When the B1 aluminium nitride(110) surface (8.6 Å film) is calculated with SCAN, the ionization potential is 4.73 eV. In experiments on AlN (P63mc), the ionisation energy is 9.5 eV (air-exposed epitaxial film, unchanged after sputter and anneal, synchrotron ARUPS).
When a freestanding sheet of PbSnO₂ [P2₁/m] (2 layers) is calculated with GGA-PBE, the ionization potential is 4.18 eV.
We ran r2SCAN meta-GGA on a film, in (112̄0) orientation, of ScAlN₂ (about 9 Å thick ({110} on the underlying cubic axes), with Ga for the outermost Al) and found that its ionization potential is 4.03 eV.
When the (100) surface of In2GaAl2Sb5 [Imm2] (6.8 Å film) is calculated with GGA-PBE, the ionization potential is 4.77 eV.
When the rock-salt strontium monoselenide(110) surface (13.2 Å film) is calculated with LAK, the ionization potential is 4.39 eV.
When a freestanding sheet of In₂SeS [P3̄m1] (3 layers) is calculated with HSEsol (remark: doubtful), the ionization potential is 6.36 eV.
When a freestanding sheet of WSSe [P3̄m1] (2 layers) is calculated with DFT-LDA, the ionization potential is 5.88 eV.
We ran DFT-LDA on the SnSiO₄(110) surface [C222₁] (10.2 Å film) and found that its ionization potential is 8.60 eV.
When the MgZnTe₂(112̄0) surface [P3m1] (6.7 Å film) is calculated with HSE06@PBE, the ionization potential is 6.12 eV.
We ran GGA-PBEsol on the zinc-blende SiGe(110) surface (3.9 Å film, hydrogen-capped) and found that its ionization potential is 4.96 eV.
When a freestanding sheet of β-indium(II) selenide [P6₃/mmc] (3 layers) is calculated with DFT-LDA, the ionization potential is 5.74 eV.
We ran SCAN on the vacancy-ordered double perovskite cesium hexaiodozirconate(111) surface (13.3 Å film) and found that its ionization potential is 5.84 eV.